Computed values

bare a-Al2O3, reaction Al* + 3 Hhfac(g) → Al vacancy holding 3 H + Al(hfac)3(g) at a top Al atom (originally bonded to 3 O), 1.11 nm² surface cell; RPBE//r2SCAN+rVV10 (remark: r2SCAN+rVV10 missed its lab check on which materials etch; one patch of a glass that a learned potential made); overall energy of reaction per atom etched -2.87 eV
Al(N(CH3)2)3 adsorbed on Al-terminated θ-CuAl2(001); RPBE//rev-vdW-DF2 (remark: the same calculation in rev-vdW-DF2 missed its lab check); chemisorption or physisorption energy (negative if bound) -1.07 eV; energy of formation from Al(s), CH4(g), NH3(g) and H2(g) 5.38 eV
gas-phase ion-pair formation e⁻ + BMe(OMe) → BMe⁺ + OCH3⁻ + e⁻; B2GP-PLYP-D3(BJ)//ωB97X-D3(BJ) (remark: not checked against measurements); thermochemical threshold E_th(0 K) 11.89 eV
gas-phase ion-pair formation e⁻ + SMe → CH3⁺ + S⁻ + e⁻, parent molecule: methanethiyl radical; B2GP-PLYP-D3(BJ)//ωB97X-D3(BJ) (remark: not checked against measurements); thermochemical threshold E_th(0 K) 10.78 eV
bare Cu2O(111) surface, ordered monolayer of the carboxylic acid C12H22O2 (R-COOH → RCOO* + H*, R = undec-10-enyl, H* on a surface anion); rev-vdW-DF2 (remark: this kind of calculation missed its lab check; a non-stoichiometric surface may be more stable; at one density or more, not every molecule is bonded to the surface; at one density or more, protons moved, so the layer isn't quite the equation's product; at one density or more, includes a rearrangement of the surface); packing density with the lower energy per molecule (3.23 vs. 4.84) 3.23 molecules/nm²
the reaction Ta(N(CH3)2)2* → Ta(CH3NCH2)(N(CH3)2)* + H* on N-terminated ε-TaN(10-11); harmonic transition-state theory on r2SCAN+rVV10//rev-vdW-DF2 (remark: the same calculation in rev-vdW-DF2 missed its lab check on barriers; the barrier may be too low, as DFT didn't follow the whole path); log10 of the forward rate constant in s⁻¹ at 200 °C 7.8; log10 of the forward rate constant in s⁻¹ at 300 °C 8.5; log10 of the forward rate constant in s⁻¹ at 400 °C 9.1; log10 of the reverse rate constant in s⁻¹ at 300 °C, per site at unit coverages -0.1
gas-phase proton-transfer reaction SiH3CH3 + HCl → SiH3Cl + CH4; ωB97X-D3(BJ); length of the new silicon–chlorine bond in the first reaction product 2.05 Å; BO_Mayer(Si–Cl) of the new bond in product 1 1.13; Hirshfeld charge of Si in the first product 0.34 e; distance between the newly bonded H and C atoms in the second product 1.10 Å; MBO of the newly formed H–C bond in product 2 1.00
aqueous Si-Si bond oxidation reaction Si(SiH3)F2-SiH3 + H2SO5 (cluster model of silicon), stepwise oxidation mechanism, with 3 additional explicit waters, etchant as a preformed complex at 1 M; ωB97M-V/SMD//B3LYP-D4 (remark: this method missed its lab check); Gibbs free energy change for forming the intermediate adduct from the separated reactants at 25 °C 62.0 kJ mol⁻¹; ΔG(TS2) vs. separated reactants (Si–O formation, Si–Si and O–O scission, H transfer, 25 °C) 76.3 kJ mol⁻¹; Gibbs free energy of the product complex relative to the separated reactants at 25 °C -530.7 kJ mol⁻¹